Calculated properties

At the r2SCAN level, Hf₄Zr₄SiGe₃ (#107) shows a theoretical density of 9.267 g cm⁻³, a mean NN distance of 2.803 angstrom, a cell parameter a of 5.593 angstrom, a unit-cell parameter c of 15.18 angstrom and an average of the 8 shortest interatomic distances from the Hf site of 2.827 angstrom.
At the PBEsol level, PdY₂Te (#166) shows a θ_D from the mean sound velocity of 231.7 K.
According to HSE06, RhCu2Ag2 (C2/m) has a ΔH_f of 0.14 eV per atom.
According to SevenNet-l3i5 (machine-learned potential), HfLi₄S₄ (#121) has a B_0 of 24 GPa.
According to AM05, ScYOSe₂ (#129) has a volume per atom of 20.2 Å³ per atom.
At the PBEsol on HSE06 bands+SOC level, half-Heusler RhScTe shows an electron mobility averaged over all directions at 300 K of 132.6 cm²/Vs and an isotropically averaged hole mobility (T = 300 K) of 558.6 cm²/Vs.
At the r2SCAN level, In₂GaZnAu₄La₂ (#21) shows a θ_D from the mean sound velocity of 145.1 K.
At the HSE06 level, GaAl₂BAs₄ (#25) shows a theoretical density of 4.423 g cm⁻³, a mean NN distance of 2.277 angstrom, a cell parameter a of 3.829 angstrom, a b of 7.715 angstrom, a unit-cell parameter c of 5.519 angstrom and an Al–neighbour distance averaged over the 4 closest atoms of 2.431 angstrom.
According to WC, La2Y2GePTe2 (P2/m) has a ΔH_f of -1.46 eV per atom.
At the PET-MAD-S 1.6 (machine-learned potential) level, SnZnCu₂S₂Se₂ (#42) shows a volume per atom of 21.5 Å³ per atom.
At the PET-OMat-S (machine-learned potential) level, Al₃RhS₆ (#148) shows a volume per atom of 17.8 Å³ per atom.
At the PET-OMAD-S (machine-learned potential) level, HfPbO4 (Cmmm) (remark: without LO-TO splitting) shows a top zone-centre optical mode of 696 cm^-1.